Simulation summary

Within HSE06 on r2SCAN+rVV10 geometries, HfO2:Co (Pca2₁, 3.12% cation-site substitution, 1.56% of O sites vacant for charge balance) (σ = 0, Hf31CoO63 SQS (one configuration), homogeneous P reversal through Pbcm, O anions traversing the metal planes) (remark: not checked against measurements) is found to have a polarization reversal barrier of 187.9 meV per formula unit.
wz-GaN with Ti and compensating vacancies on 18.8% and 6.25% of the cation lattice sites, respectively (zero pressure, single Ga36Ti9N48 SQS realization, lowest switching path found with all atoms free to move independently, 48 f.u.) was studied in HSE06 on r2SCAN+rVV10 geometries (remark: not checked against measurements), where its polarization reversal barrier equals 90.8 meV per formula unit.
wurtzite GaN doped with 41.7% Sc on the cation sites (no applied stress, one quasirandom Ga28Sc20N48 supercell, single-domain homogeneous reversal by way of the h-BN-type structure) was studied in r²SCAN (remark: not checked against measurements), where its polarization reversal barrier equals 147.7 meV per formula unit and its end-point energy difference of the switching path (final minus initial) at fixed dopant arrangement equals -1.4 meV per formula unit.
Pca2₁ Hf0.5Zr0.5O2 with 18.8% Ce on the cation sites (cell relaxed to zero stress, single Hf13Zr13Ce6O64 SQS, all units switched together via the tetragonal structure) was studied in LDA (remark: not checked against measurements), where its polarization reversal barrier equals 13.3 meV per formula unit, its end-point energy difference of the switching path (final minus initial) at fixed dopant arrangement equals 2.5 meV per formula unit and its ferroelectric polarization Ps along c, half of the total reversal 2P_s equals 44.6 μC/cm².
gadolinium- and gallium-doped Pca2_1 ZrO2 with the two dopants on 3.12% and 3.12% of the cation sites respectively and 1.56% of the O sites vacant for charge compensation (zero pressure, single Zr30GdGaO63 SQS realization, lowest switching path found with all atoms free to move independently, 32 f.u.) was studied in r2SCAN+rVV10 (remark: not checked against measurements; its saddle is one of uniform reversal), where its polarization reversal barrier equals 20.6 meV per formula unit.
Within r²SCAN, polar orthorhombic (Pca21) HfO2 with Sc on 12.5% of the cation sites and F on 6.25% of the anion sites (stress-free, one quasi-random Hf28Sc4O60F4 cell, uniform polarization reversal with the polar and spacer layers swapping roles) (remark: not checked against measurements; another path to the same state is lower) is found to have a polarization reversal barrier of 89.4 meV per formula unit.
Pca2₁ ZrO2 with 6.25% Ce on the cation sites (ε = 0% (biaxial), (111) film, Zr30Ce2O64 SQS supercell, uniform P reversal, spacer and polar layers trading places) was studied in r2SCAN+rVV10 (remark: not checked against measurements), where its polarization reversal barrier equals 32.1 meV per formula unit, its end-point energy difference of the switching path (final minus initial) at fixed dopant arrangement equals 0.0 meV per formula unit, its ferroelectric polarization Ps along c, half of the total reversal 2P_s equals 50.7 μC/cm² and its out-of-plane spontaneous polarisation equals 29.6 μC/cm².
polar orthorhombic (Pca21) ZrO2 with In on 3.12% of the cation sites and Nb on 3.12% of the cation sites (stress-free, one quasi-random Zr30InNbO64 cell, uniform polarization reversal with the polar and spacer layers swapping roles) was studied in GGA-PBEsol (remark: not checked against measurements; another path to the same state is lower), where its polarization reversal barrier equals 96.0 meV per formula unit.